Calculated properties

Calculations on V3Cr in Fm-3m (no spin) with r2SCAN yield a formation enthalpy of 0.0 eV atom⁻¹.
With r²SCAN+rVV10, we obtain for NdGa2(0001) [P6/mmm]/AlSb(111)A [F-43m], fit 4 a shortest interatomic distance across the interface of 3.03 Å and a dipole-induced potential shift at the interface of -0.208 eV.
With r²SCAN+rVV10 with HSE06 band edges, we obtain for a Co2FeAl(100) [Fm-3m]/CaS(100) [Fm-3m] stack (remark: this method failed a lab check: a barrier's change between two metals on one substrate) a ΦBn of 0.629 eV and a ΦBp of 2.77 eV.
With r²SCAN+rVV10 with HSE06 band edges, we obtain for P-3m1 MgI2(0001) on P-3m1 CaMg2As2(0001), fit 2 a valence-band offset (MgI2 minus CaMg2As2) of -3.24 eV and a conduction-band offset (MgI2 minus CaMg2As2) of -0.941 eV.